| Compound | Symmetry | Functional | Result |
|---|---|---|---|
| Y5Ni2Pt | I4/mcm | r2SCAN meta-GGA | energy of formation -0.53 eV/atom |
| NH4In(C2O4)2·2H2O | P6222 | r2SCAN+rVV10 | mean Bader basin volume (N) 15.7 Å³; mean Bader basin volume (H) 2.3 Å³; mean Bader basin volume (In) 11.1 Å³; mean Bader basin volume (C) 5.2 Å³; mean Bader basin volume (O) 16.4 Å³ |
| Cu4Sn6Zr3 | I4/mmm | r2SCAN meta-GGA | field gradient Vzz (Cu) -0.43 ×10²¹ V/m²; field gradient's asymmetry (Cu) 0.13; quadrupole coupling size (Cu) 2.28 MHz; highest NQR line (Cu) 1.14 MHz |
| CoCsScSe3 | Cmcm | r2SCAN+rVV10 | field gradient Vzz (Cs) 7.72 ×10²¹ V/m²; field gradient's asymmetry (Cs) 0.53; quadrupole coupling size (Cs) 0.640 MHz; highest NQR line (Cs) 0.133 MHz; field gradient Vzz (Co) -0.82 ×10²¹ V/m²; field gradient's asymmetry (Co) 0.71 |
| Al6La2PdSi4 | R-3m | r2SCAN meta-GGA | nearest neighbours (Al–Si) 2.51 Å; nearest neighbours (Pd–Al) 2.53 Å; nearest neighbours (La–Si) 3.07 Å |
| PtV15 | Pm-3m | r2SCAN meta-GGA | calculated band gap 0.00 eV |
| B3O5Rb | C2/c | r2SCAN meta-GGA | electron mass (at 8° from [101]) 0.47 m_e; electron mass (along b) 0.62 m_e; electron mass (at 4° from [10−1]) 0.68 m_e |
| Ag5(PO4)Te | P4/nmm | r2SCAN meta-GGA | distance to the next valence band 0.00 eV |